Q: What does PET-MAD-S 1.6 (machine-learned potential) give for WRuO4 in No. 113?
A: The elastic constant C44 is 97.85 GPa, the Poisson's ratio (Hill average) is 0.319, the longitudinal speed of sound in a polycrystal is 6.460 km/s, the transverse speed of sound in a polycrystal is 3.330 km/s and the elastic Debye temperature is 500.9 K.

Q: What does GFN1-xTB (tight binding) give for bct Si in No. 139?
A: The elastic constant C44 is 36.01 GPa, the Poisson's ratio (Hill average) is 0.305, the Vickers hardness (empirical estimate) is 5.255 GPa, the longitudinal speed of sound in a polycrystal is 7.845 km/s, the transverse speed of sound in a polycrystal is 4.155 km/s and the elastic Debye temperature is 485.2 K.
As measured, Si (Fd-3m) has a Poisson's ratio of 0.279, a microindentation hardness of 1150 kgf/mm², a longitudinal speed of sound of 8490 m/s (typical value), a transverse speed of sound of 5.34 km/s and a Debye temperature of 630 K (approximate value).

Task: estimate the GFN1-xTB (tight binding) result for SnPbSi6 in R3m.
Answer: elastic constant C44 13.75 GPa, Poisson's ratio (Hill average) 0.369, longitudinal speed of sound in a polycrystal 3.920 km/s, transverse speed of sound in a polycrystal 1.784 km/s and elastic Debye temperature 205.8 K

Q: What does SevenNet-l3i5+D3(BJ) (machine-learned potential) give for Zn3In2Te6 in No. 156?
A: The elastic constant C44 is 5.57 GPa and the Poisson's ratio (Hill average) is 0.376.

Task: estimate the MACE-MPA-0 (machine-learned potential) result for Cu4Sc3GaO8 in P-3m1.
Answer: elastic constant C44 22.31 GPa

Q: What does PW91 give for fluorite-type LaH2?
A: The elastic constant C44 is 48.76 GPa, the Poisson's ratio (Hill average) is 0.266, the longitudinal speed of sound in a polycrystal is 4.550 km/s, the transverse speed of sound in a polycrystal is 2.569 km/s and the elastic Debye temperature is 344.3 K.
Measurements on LaH2 (Fm-3m) find a Debye temperature of 243 K.

Q: What does PET-MAD-S 1.6 (machine-learned potential) give for ScYN2 in No. 156?
A: The elastic constant C44 is 115.7 GPa, the Poisson's ratio (Hill average) is 0.315, the longitudinal speed of sound in a polycrystal is 6.449 km/s, the transverse speed of sound in a polycrystal is 3.355 km/s and the elastic Debye temperature is 449.3 K.

Q: What does MACE-MPA-0 (machine-learned potential) give for CdIn2GeO6 in No. 187?
A: The elastic constant C44 is 34.61 GPa, the Poisson's ratio (Hill average) is 0.348, the longitudinal speed of sound in a polycrystal is 4.381 km/s, the transverse speed of sound in a polycrystal is 2.116 km/s and the elastic Debye temperature is 295.1 K.

Task: estimate the Stillinger-Weber (force field) result for CdHgZn2S4 in P3m1.
Answer: elastic constant C44 27.43 GPa, Poisson's ratio (Hill average) 0.323, longitudinal speed of sound in a polycrystal 4.879 km/s, transverse speed of sound in a polycrystal 2.493 km/s and elastic Debye temperature 295.6 K

Q: What does PET-OMat-S (machine-learned potential) give for ScN in P63mc (on the lattice of InN)?
A: The elastic constant C44 is 59.85 GPa, the Poisson's ratio (Hill average) is 0.273, the longitudinal speed of sound in a polycrystal is 7.386 km/s, the transverse speed of sound in a polycrystal is 4.126 km/s and the elastic Debye temperature is 541.8 K.
In the lab, unstrained ScN (Fm-3m) shows a Debye temperature of 721 K.

Task: estimate the PET-OMAD-S (machine-learned potential) result for SrHg2As2 in P-3m1.
Answer: elastic constant C44 10.22 GPa, Poisson's ratio (Hill average) 0.335, longitudinal speed of sound in a polycrystal 2.966 km/s, transverse speed of sound in a polycrystal 1.476 km/s and elastic Debye temperature 167.9 K

Q: What does DFT (PBE) give for CaIn in No. 221?
A: The elastic constant C44 is 34.65 GPa and the Poisson's ratio (Hill average) is 0.269.

Task: estimate the r²SCAN+rVV10 result for fcc Ag.
Answer: elastic constant C44 51.86 GPa
As measured, it has a C44 of 46 GPa (single crystal, 300 K).

Q: What does PET-MAD-S 1.6 (machine-learned potential) give for Sn2Si3CGe4 in No. 160?
A: The elastic constant C44 is 29.86 GPa, the Poisson's ratio (Hill average) is 0.316, the Vickers hardness (empirical estimate) is 4.595 GPa, the longitudinal speed of sound in a polycrystal is 4.875 km/s, the transverse speed of sound in a polycrystal is 2.531 km/s and the elastic Debye temperature is 301.8 K.

Q: What does PET-OMat-S (machine-learned potential) give for BaSnPCl in No. 160?
A: The elastic constant C44 is 3.47 GPa.

Q: What does SevenNet-0 (machine-learned potential) give for HfSiC2 in No. 156?
A: The elastic constant C44 is 37.24 GPa, the Poisson's ratio (Hill average) is 0.363, the longitudinal speed of sound in a polycrystal is 6.211 km/s, the transverse speed of sound in a polycrystal is 2.884 km/s and the elastic Debye temperature is 410.9 K.